* CaAgSn₃ (Cmmm): r2SCAN meta-GGA mean Bader charge (Ca) 1.43 e, mean Bader charge (Ag) -0.63 e, mean Bader charge (Sn) -0.27 e
* La4TcCl5 (C2/m): r²SCAN+rVV10 mean Bader charge (La) 1.49 e, mean Bader charge (Tc) -1.95 e, mean Bader charge (Cl) -0.80 e
* C₆H₆CuIN₂O (P2₁/c): r²SCAN+rVV10 mean Bader charge (Cu) 0.44 e, mean Bader charge (C) 0.28 e, mean Bader charge (O) -0.78 e, mean Bader charge (N) -1.01 e, mean Bader charge (H) 0.18 e, mean Bader charge (I) -0.44 e
* C30H28N6NiO4S2 (P-1): r²SCAN+rVV10 mean Bader charge (N) -1.01 e, mean Bader charge (H) 0.13 e, mean Bader charge (Ni) 0.76 e, mean Bader charge (C) 0.22 e, mean Bader charge (O) -1.18 e, mean Bader charge (S) -0.16 e
* Ti₅AlSb₂ (I4/mcm): r2SCAN meta-GGA mean Bader charge (Ti) 0.93 e, mean Bader charge (Al) -1.24 e, mean Bader charge (Sb) -1.71 e
* Sr₄Nb₅O₁₅ (C2/m): r2SCAN meta-GGA mean Bader charge (Sr) 1.64 e, mean Bader charge (Nb) 2.66 e, mean Bader charge (O) -1.32 e
* YPd₂Ga₃ (P6/mmm): r2SCAN meta-GGA mean Bader charge (Y) 1.75 e, mean Bader charge (Pd) -0.86 e, mean Bader charge (Ga) -0.01 e
* MgCdGa₄S₈ (P4̄): r2SCAN meta-GGA mean Bader charge (Mg) 1.68 e, mean Bader charge (Cd) 0.95 e, mean Bader charge (Ga) 1.32 e, mean Bader charge (S) -0.99 e
* HfCu₂Ga₂ (I4/mmm): r2SCAN meta-GGA mean Bader charge (Hf) 1.60 e, mean Bader charge (Cu) -0.30 e, mean Bader charge (Ga) -0.50 e
* Ca2InSnN (P4/mmm): r2SCAN meta-GGA mean Bader charge (Ca) 1.38 e, mean Bader charge (In) 0.46 e, mean Bader charge (Sn) -1.50 e, mean Bader charge (N) -1.72 e
* cubic elpasolite Rb₂NaHoF₆: r2SCAN meta-GGA mean Bader charge (Rb) 0.91 e, mean Bader charge (Na) 0.90 e, mean Bader charge (Ho) 2.31 e, mean Bader charge (F) -0.84 e
* ScZr₃ (Pmm2): r2SCAN meta-GGA mean Bader charge (Sc) 1.13 e, mean Bader charge (Zr) -0.38 e
* La₂MgCu₄Ga₃ (P4̄m2): r2SCAN meta-GGA mean Bader charge (La) 1.49 e, mean Bader charge (Mg) 1.43 e, mean Bader charge (Cu) -0.79 e, mean Bader charge (Ga) -0.42 e
* Y₅Mo₂C₇ (Cmmm): r2SCAN meta-GGA mean Bader charge (Y) 1.72 e, mean Bader charge (Mo) 0.78 e, mean Bader charge (C) -1.45 e
* C₁₃H₁₄ClN₃O₂ (P2₁): r²SCAN+rVV10 mean Bader charge (C) 0.15 e, mean Bader charge (H) 0.08 e, mean Bader charge (O) -1.18 e, mean Bader charge (N) -0.17 e, mean Bader charge (Cl) -0.25 e
* Y₃In₄Ge (I4/mcm): r2SCAN meta-GGA mean Bader charge (Y) 1.56 e, mean Bader charge (In) -0.79 e, mean Bader charge (Ge) -1.51 e
* Ag₅Au₄Zn (P1̄): r2SCAN meta-GGA mean Bader charge (Ag) 0.14 e, mean Bader charge (Au) -0.31 e, mean Bader charge (Zn) 0.55 e
* CrFe4Co (P4/mmm): r2SCAN meta-GGA mean Bader charge (Cr) 0.35 e, mean Bader charge (Fe) -0.03 e, mean Bader charge (Co) -0.25 e
* Y₂MgNi₂ (Immm): r2SCAN meta-GGA mean Bader charge (Y) 1.43 e, mean Bader charge (Mg) 1.23 e, mean Bader charge (Ni) -2.04 e
* AuInSn2 (Cmcm): r2SCAN meta-GGA mean Bader charge (Au) -0.99 e, mean Bader charge (In) 0.32 e, mean Bader charge (Sn) 0.33 e
* RbK₂TeF (P4/mmm): r²SCAN+rVV10 mean Bader charge (Rb) 0.78 e, mean Bader charge (K) 0.81 e, mean Bader charge (Te) -1.52 e, mean Bader charge (F) -0.88 e
* CsCu4Se3 (P4/mmm): r2SCAN meta-GGA mean Bader charge (Cs) 0.78 e, mean Bader charge (Cu) 0.42 e, mean Bader charge (Se) -0.82 e
* Y₄ScIr₅ (P4/mmm): r2SCAN meta-GGA mean Bader charge (Y) 1.68 e, mean Bader charge (Sc) 1.65 e, mean Bader charge (Ir) -1.68 e
* Ca₂MnCrO₆ (P1̄): r²SCAN+U mean Bader charge (Ca) 1.60 e, mean Bader charge (Mn) 2.02 e, mean Bader charge (Cr) 2.08 e, mean Bader charge (O) -1.22 e
* Y₆RuBr₁₀ (P1̄): r²SCAN+rVV10 mean Bader charge (Y) 1.77 e, mean Bader charge (Ru) -2.94 e, mean Bader charge (Br) -0.77 e
* BaSrCuZn (R3m): r²SCAN+rVV10 mean Bader charge (Ba) 0.84 e, mean Bader charge (Sr) 0.85 e, mean Bader charge (Cu) -0.95 e, mean Bader charge (Zn) -0.74 e
* Sm₄GaSbS₉ (Aea2): r2SCAN meta-GGA mean Bader charge (Sm) 1.97 e, mean Bader charge (Ga) 1.34 e, mean Bader charge (Sb) 1.22 e, mean Bader charge (S) -1.16 e
* Cs3CePu2Te6 (C2/m): r²SCAN+rVV10 mean Bader charge (Cs) 0.76 e, mean Bader charge (Ce) 1.72 e, mean Bader charge (Pu) 1.64 e, mean Bader charge (Te) -1.21 e
* V₆WRu₅ (Cmmm): r2SCAN meta-GGA mean Bader charge (V) 1.06 e, mean Bader charge (W) -0.63 e, mean Bader charge (Ru) -1.14 e
* α-BaZr(PO₄)₂: r2SCAN meta-GGA mean Bader charge (Ba) 1.73 e, mean Bader charge (Zr) 2.80 e, mean Bader charge (P) 3.89 e, mean Bader charge (O) -1.54 e
* Ta₄Fe₅Zn (P4/mmm): r2SCAN meta-GGA mean Bader charge (Ta) 0.86 e, mean Bader charge (Fe) -0.66 e, mean Bader charge (Zn) -0.12 e
* Mo₂FeNi (P4/mmm): r2SCAN meta-GGA mean Bader charge (Mo) 0.32 e, mean Bader charge (Fe) -0.06 e, mean Bader charge (Ni) -0.57 e